Calculated properties

Formula & Symmetry & Case & Functional & Resistivity from phonons at 300 K (in the basal plane) [μΩ cm] & Resistivity from phonons at 300 K (along c) [μΩ cm] & Electron-phonon coupling constant λ & Electrons' mean free path at 300 K [nm] & experiment \\
\hline
hexagonal VNb$_3$N$_4$ & P$\bar{6}$m2, hexagonal & - & DFT (PBEsol) & 19.73 & 24.65 & 0.218 & 10.04 & - \\
hexagonal close-packed Zn & - & at 5 gigapascals & DFT (PBEsol) & 4.281 & 4.650 & 0.324 & 22.15 & Zn (P63/mmc) at ambient pressure: resistivity = 5.81 μΩ cm (in the basal plane, 293 K), resistivity = 6.1 μΩ cm (single crystal, along c), electron–phonon coupling constant = 0.38 (by McMillan's formula, from measured Tc with mu* = 0.13) \\